{"compound": "CoAgAl2", "space_group": "P4/mmm", "system": "(110) surface, 8.1 Å film", "method": "LDA", "remark": "doubtful: it includes the strain energy of another functional's geometry", "surface energy per unit area [J/m^2]": 1.70}
{"compound": "Ta₂O₅(010) surface", "space_group": "Cmmm, orthorhombic", "system": "film 19.7 angstroms in thickness", "method": "PBE", "VBM depth below vacuum [eV]": 5.60}
{"compound": "Na₄H₃F", "space_group": "P4/mmm, tetragonal", "method": "HSE06@PBE", "calculated direct gap Eg,dir [eV]": 5.797}
{"compound": "rock-salt CsCl", "system": "Te at the Cl position, on 1 of 16 sublattice sites", "experimental value": "undoped CsCl (Pm-3m): band gap = 8.3 eV", "method": "PBEsol", "calculated widest gap in the density of states around EF [eV]": 3.273, "calculated energy gap between occupied and unoccupied states [eV]": 0.000}